| crystal | symmetry | functional | unscreened Drude plasma energy [eV] | smallest eigenvalue of the unscreened plasma frequency tensor [eV] | lowest plasmon frequency [eV] | total solar absorptance of an opaque surface [%] | visible light transmission (VLT) through a 10 nm film [%] | hyperbolic bandwidth [eV] |
|---|---|---|---|---|---|---|---|---|
| Sr2Pd5Cu2Bi | P4/mbm, tetragonal | r2SCAN | 2.70 | 2.39 | 8.64 | 45 | 23 | 0.00 |